Compound	Space group	System	experiment	Method	Remark	Result
SrAg4Zn	P-6m2, hexagonal	+1% biaxial strain in the (0001) plane	-	optB88-vdW	-	calculated bandgap energy 0.00 eV
brookite TiO2	Pbca	+0.75% uniaxial strain along [100]	unstrained TiO2 (anatase, I41/amd): hole mass = 0.8 m_e (298 K)	DFT (PBEsol)	-	m_h* (harmonic average over directions) 1.488 m_e; strain energy 0.337 meV/atom; stress along the uniaxial loading direction (positive for tension) 1.424 GPa
Rh8CuNi	P4/mmm, tetragonal	-	-	r2SCAN meta-GGA	-	optical reflectivity at a wavelength of 589 nm 80.73 %; real refractive index (589 nm) 2.118; real refractive index (193 nm) 0.723; imaginary refractive index (193 nm) 2.055
InZrSc5Sn	Amm2	-	-	r2SCAN meta-GGA	-	mean atomic volume 22.8 A^3/atom
Cr3Rh7	C2/m, monoclinic	on the lattice of Cr3Pt7	-	r2SCAN meta-GGA	doubtful	N(E) within ~0.2 eV of E_F 1.064 states/eV per atom; spin polarisation in the vicinity of the Fermi level 31.14 %; maximum atom-resolved spin moment 3.268 μ_B
RuCuZn2	P4_2/mmc, tetragonal	-	-	MACE-MPA-0 (machine-learned potential)	-	mean atomic volume 13.4 A^3/atom
Hf3Sn2Se7Te3	P3m1, trigonal	-	-	r2SCAN+D3(BJ)	-	N(E) within ~0.4 eV of E_F 0.154 states/eV per atom
MgZn5SeTe5	P3m1	-	-	DFT (PBEsol)	-	m_h* (harmonic average over directions) 0.231 m_e
HfW4Si3C8	P3m1	-1.5% biaxial strain in the (0001) plane	-	HSE06 hybrid DFT	-	calculated bandgap energy 0.00 eV
LuNi4Ga2Al	R-3m, rhombohedral	+0.5% biaxial strain in the (10-10) plane	-	DFT (PBEsol)	-	N(E) within ~0.2 eV of E_F 0.493 states/eV per atom; strain energy 0.388 meV/atom; mean in-plane stress (negative in compression) 0.911 GPa
GaAlPAs	P3m1	-1.5% biaxial strain in the (0001) plane	-	GFN1-xTB (tight binding)	-	mean atomic volume 21.8 A^3/atom
Ti8MnWCo2	C2/m	-	-	HISS+SOC	-	N(E) within ~0.4 eV of E_F 0.769 states/eV per atom
Ca2TiSnPN3	Pm	+2.4% biaxial strain in the (001) plane	-	HSE06 hybrid DFT	-	distance from calcium to the furthest atom in its first coordination sphere 2.833 Å
Cd5ZnS3Se3	P3m1, trigonal	-	-	SevenNet-l3i5 (machine-learned potential)	-	formation energy per atom -0.63 eV per atom
NbAu2Co	P4/mmm, tetragonal	on the lattice of NbIr2Co	-	HSE06 hybrid DFT	-	net magnetization 0.57 Bohr magnetons per atom
C2Sb2O6S2	C2/c, monoclinic	at 6 GPa	-	HSE12s	-	calculated bandgap energy 2.44 eV